Calculated properties

At the RPBE on r2SCAN geometries level, Si at an interstitial site (Si_i) in zirconium (Zr) (P6_3/mmc, no. 194) (remark: not checked against measurements) shows a solution energy of Si relative to bulk Si of 0.26 eV.